Task: estimate the DFT-r2SCAN result for the (011) surface of Ca16RuSi7O32 (P1).
Answer: surface energy 1.07 J/m²

Task: estimate the DFT-r2SCAN result for an YAg16In7B8S32(101) slab (I-4).
Answer: surface energy 0.30 J/m²